Calculated properties

* Pb2CdS2Se in Imm2, #44, under +2.25% shear between [001] and [100]: TASK (remark: doubtful) conduction-band effective mass 0.26 m_e
* Au3NbS3Se in R3m, #160: mTASK conduction-band effective mass 0.27 m_e
* SrTa2O6 in P-31m, #162, (10-10)-plane biaxial strain: -1.2%: HSE06 (remark: doubtful) conduction-band effective mass 1.40 m_e
* ZnN6 in C2, #5, (001)-plane biaxial strain: -2%: optPBE-vdW (remark: doubtful) conduction-band effective mass 1.63 m_e